First-principles data

According to DFT-r2SCAN, the (011) surface of Gd2Cu(SO4)2(TeO3)2 (P-1) (ending in half a plane of O over O, half a plane of S, O, half a plane of O and Gd, from the bulk band edges) has an ionisation energy of 8.61 eV.

According to DFT-HSE06, the (010) surface of YB3O6 (Ibam) (ending in B over O, from the bulk band edges) has an ionisation energy of 8.57 eV.

At the DFT-HSE06 level, a (0 0 1)-oriented surface of Sr<sub>2</sub>MgMoO<sub>6</sub> (I4/m) (terminated by MgMoO<sub>4</sub> over Sr<sub>2</sub>O<sub>2</sub>, from the bulk band edges) shows a CBM depth below vacuum of 3.51 eV.

At the r2SCAN+rVV10 level, the (111) surface of Y2MnSe4 (Fd-3m) (ending in half a plane of Y over Mn) shows a height of occupied surface states above the valence-band maximum (VBM) of 0.45 eV and a scalar surface stress ½ Tr f (positive if tensile) of 0.2 N/m.